Simulation summary

We ran r²SCAN on a (10-10)-oriented surface of strontium magnesium sulfide Sr$_{2}$MgS$_{3}$ in P-3m1 (film thickness 14.0 Å) and found that its surface energy is 0.93 J/m2.

When the (110) surface of Nb3In in P4/mmm (9.6 Å film) is calculated with HSE12s (remark: doubtful: it includes the strain energy of another functional's geometry), the surface energy is 2.02 J/m2.

When a (10-10)-oriented surface of PtCu$_{2}$ intermetallic in P-3m1 (film thickness 9.2 Å) is calculated with MEAM (force field), the surface energy is 1.64 J/m2.

We ran SG4 on the (0001) surface of Sc2Ni6Si in P-3m1 (15.9 Å film) (remark: doubtful: it includes the strain energy of another functional's geometry) and found that its surface energy is 1.85 J/m2.

When a (10-10)-oriented surface of Y$_{3}$Rh$_{2}$Au$_{3}$ intermetallic in P-62m (film thickness 18.5 Å) is calculated with GGA-PBEsol, the surface energy is 1.61 J/m2.

We ran r²SCAN on a (010)-oriented surface of gold tin antimonide Au$_{2}$Sn$_{2}$Sb in Cmc2$_{1}$ (film thickness 12.6 Å) and found that its surface energy is 0.50 J/m2.

We ran GGA-PBEsol on a (100)-oriented surface of Ag$_{2}$ZnSiO$_{4}$ in I-4 (film thickness 9.9 Å) and found that its surface energy is 0.77 J/m2.

When a (100)-oriented surface of rubidium potassium technetium oxide Rb$_{2}$KTcO$_{4}$ in I-4 (film thickness 6.3 Å) is calculated with r²SCAN, the surface energy is 0.27 J/m2.

When a (100)-oriented surface of Th$_{2}$NSbO in I-4m2 (film thickness 8.0 Å) is calculated with GGA-PBEsol, the surface energy is 1.41 J/m2.

We ran r²SCAN on a (110)-oriented surface of magnesium beryllium selenide MgBeSe$_{2}$ in I-42d (film thickness 8.0 Å) and found that its surface energy is 0.51 J/m2.

When a (10-10)-oriented surface of Sc$_{2}$PdGa$_{3}$ intermetallic in P6$_{3}$/mmc (film thickness 9.1 Å) is calculated with r²SCAN, the surface energy is 1.22 J/m2.

When a (010)-oriented surface of Ga$_{3}$NP$_{2}$ in Imm2 (film thickness 5.5 Å) is calculated with PET-OMAD-S (machine-learned potential), the surface energy is 0.99 J/m2.

We ran MACE-MPA-0 (machine-learned potential) on a (001)-oriented surface of titanium palladium nickel germanide TiPd$_{4}$Ni$_{3}$Ge$_{4}$ in P-42m (film thickness 19.2 Å) and found that its surface energy is 0.88 J/m2.

We ran r²SCAN on a (001)-oriented surface of bismuth oxide BiO$_{2}$ in C2/c (film thickness 11.9 Å) and found that its surface energy is 1.28 J/m2.

We ran GGA-PBEsol on a (001)-oriented surface of Co$_{2}$Pd$_{3}$Ni$_{4}$ intermetallic in C2/m (film thickness 22.0 Å) and found that its surface energy is 2.30 J/m2.

When a (100)-oriented surface of Y$_{2}$HfGa$_{2}$ intermetallic in P4/mbm (film thickness 10.9 Å) is calculated with r2SCAN+SOC (remark: doubtful: it includes the strain energy of another functional's geometry), the surface energy is 1.72 J/m2.

When a (110)-oriented surface of Sc$_{5}$ZrIn$_{4}$ intermetallic in P4/mmm (film thickness 9.3 Å) is calculated with HSE12s (remark: doubtful: it includes the strain energy of another functional's geometry), the surface energy is 1.08 J/m2.

When a (100)-oriented surface of Ca$_{3}$Mg$_{2}$Al$_{7}$ intermetallic in C2/m (film thickness 13.8 Å) is calculated with PET-MAD-S 1.6 (machine-learned potential), the surface energy is 0.87 J/m2.

When the (010) surface of BaPt2InSn in P21/m (7.0 Å film) is calculated with SevenNet-0 (machine-learned potential), the surface energy is 0.55 J/m2.

When a (11-20)-oriented surface of barium strontium chloride BaSrCl$_{4}$ in R-3m (film thickness 7.5 Å) is calculated with GGA-PBEsol, the surface energy is 0.30 J/m2.

When a (100)-oriented surface of TiCo$_{5}$ intermetallic in Cmmm (film thickness 5.2 Å) is calculated with MACE-MPA-0 (machine-learned potential), the surface energy is 2.59 J/m2.

When the (010) surface of BiGaSe3 in P21/m (15.6 Å film) is calculated with DFT-LDA (remark: doubtful: it includes the strain energy of another functional's geometry), the surface energy is 0.21 J/m2.

When a (100)-oriented surface of tantalum niobium phosphide Ta$_{3}$NbP$_{4}$ in Imm2 (film thickness 6.6 Å) is calculated with GGA-PBEsol, the surface energy is 2.76 J/m2.

We ran rigid-ion Morse (force field) on a (001)-oriented surface of magnesium zinc oxide MgZnO$_{2}$ in I4$_{1}$/amd (film thickness 6.4 Å) and found that its surface energy is 1.06 J/m2.

When the (110) surface of La4AgAl in P4/mmm (8.2 Å film) is calculated with GGA-PBEsol, the surface energy is 0.87 J/m2.

When the (10-10) surface of Ag5Cu4 in P31m (16.5 Å film) is calculated with PET-MAD-S 1.6 (machine-learned potential), the surface energy is 1.20 J/m2.

We ran EAM (force field) on a (100)-oriented surface of Mg$_{4}$AgCu intermetallic in I422 (film thickness 6.5 Å) and found that its surface energy is 0.57 J/m2.

When a (100)-oriented surface of Hf$_{2}$Co$_{2}$Au intermetallic in P4/mbm (film thickness 3.5 Å) is calculated with r²SCAN, the surface energy is 1.85 J/m2.

When a (010)-oriented surface of strontium scandium zirconium oxide Sr$_{2}$ScZrO$_{6}$ in P2$_{1}$/c (film thickness 5.8 Å) is calculated with r²SCAN, the surface energy is 1.15 J/m2.

When a (311)-oriented surface of L12 Pt$_{3}$Sn in Pm-3m (film thickness 6.0 Å) is calculated with GGA-PBEsol, the surface energy is 1.77 J/m2.

When a (101)-oriented surface of MgMn$_{2}$Rh$_{3}$ intermetallic in P4/mmm (film thickness 11.4 Å) is calculated with BEEF-vdW (remark: doubtful: it includes the strain energy of another functional's geometry), the surface energy is 1.93 J/m2.

When the (110) surface of WRhPt in Imm2 (8.9 Å film) is calculated with HSE (remark: doubtful: it includes the strain energy of another functional's geometry), the surface energy is 2.57 J/m2.